DFT results

potassium palladium carbide K2PdC2 in No. 164, neutral C-site vacancy (V_C), cell size N_atoms = 30 / vdW-DF-cx / net magnetic moment of the simulation cell (spin only): 2 μ_B / maximum site-projected spin moment: 0.888 μ_B
θ-Al2O3 in C2/m, neutral Al vacancy (6-fold site), 30-atom cell / PBE+D3 / net magnetic moment of the simulation cell (spin only): 3 μ_B / maximum site-projected spin moment: 0.538 μ_B
2H-lead(II) iodide, neutral I-site vacancy (V_I), 27-atom supercell at -3% (0001) epitaxial strain / PBE0@PBE / net magnetic moment of the simulation cell (spin only): 1 μ_B / maximum site-projected spin moment: 0.066 μ_B
Al3AsSb2 in No. 156, Se replacing Sb (Se_Sb) (site 3 of 4), 1 out of 12 / HSE (remark: doubtful) / net magnetic moment of the simulation cell (spin only): 0.497 μ_B / maximum site-projected spin moment: 0.020 μ_B
2H-CuGaO2, neutral Cu-site vacancy (V_Cu), cell size N_atoms = 32 / GGA-PBE (remark: doubtful) / net magnetic moment of the simulation cell (spin only): 1 μ_B
ordered Sc0.75Al0.25N in No. 215, neutral N-site vacancy (V_N), cell size N_atoms = 32 / r²SCAN / net magnetic moment of the simulation cell (spin only): 1 μ_B / maximum site-projected spin moment: 0.096 μ_B
hexagonal lanthana in No. 164, Ba replacing La (Ba_La), 1 out of 12 / GGA-PBE / net magnetic moment of the simulation cell (spin only): 0.990 μ_B / maximum site-projected spin moment: 0.075 μ_B
indium aluminum oxide InAlO3 in No. 194, neutral In-site vacancy (V_In), cell size N_atoms = 30 / LDA / net magnetic moment of the simulation cell (spin only): 3 μ_B / maximum site-projected spin moment: 0.283 μ_B
2H-silicon carbide in No. 186, Bi replacing Si (Bi_Si), 1 out of 18 / WC (remark: doubtful: the moment doesn't fit the electron count, so bands are partly filled on this k-mesh) / net magnetic moment of the simulation cell (spin only): 0.637 μ_B / maximum site-projected spin moment: 0.072 μ_B
cadmium indium aluminum oxide CdInAlO4 in No. 160, neutral In-site vacancy (V_In), cell size N_atoms = 28 / GGA-PBE / net magnetic moment of the simulation cell (spin only): 3 μ_B / maximum site-projected spin moment: 0.266 μ_B
potassium lithium niobium oxide KLi4NbO5 in No. 2, neutral Li-on-Nb antisite defect (Li_Nb), cell size N_atoms = 44 / AM05 / net magnetic moment of the simulation cell (spin only): 3.999 μ_B / maximum site-projected spin moment: 0.697 μ_B
BN (boron nitride), O replacing N (O_N) in a sheet, 1 out of 16 / TPSS / net magnetic moment of the simulation cell (spin only): 1 μ_B / maximum site-projected spin moment: 0.073 μ_B